Task: estimate the r2SCAN+SOC result for hexagonal Mn1 O1 in P6_3mc (lattice fixed to that of CdO).
Answer: largest spin moment on one atom 4.552 μB and largest orbital moment on one atom, in size 0.001 μB
Experiment gives unstrained Mn1 O1 (Fm-3m) an ordered moment of 4.79 μB (for Mn).

Task: estimate the HSE06 result for GdTaO4 in P2/c (+4.5% shear strain between [010] and [100]).
Answer: largest spin moment on one atom 6.939 μB, energy relative to the unstrained cell 5.792 meV/atom and shear stress 3.240 GPa

Task: estimate the HSE06 result for trigonal Br6 Cs2 Pu1 in P-3m1.
Answer: largest spin moment on one atom 4.360 μB

Q: What does LDA give for triclinic Ag1 F6 Ti1 in P-1 (biaxially strained by +1.5% in the (001) plane)?
A: The largest spin moment on one atom is 0.568 μB.